Within r2SCAN+rVV10, wurtzite AlN with a pair of Sc atoms on Al sites at the 180° domain wall on (21$\bar{3}$0) (kinked IDB*, kink spacing 2½ cells, migrating by kink motion, charge state 0, defect at fractional coordinates (0.333, 0.667, 0) and (-0.333, 0.333, 0.5) of the nonpolar parent cell, one defect per 82 Å² of wall) is found to have a shortest Sc bond length at the most stable site at the domain wall of 2.01 Å, a net Bader charge of Sc at its preferred position at the wall of 1.88 e, a shortest bond length of Sc in the energetically favoured domain of 2.03 Å and a Bader charge of Sc in its preferred domain of 1.88 e.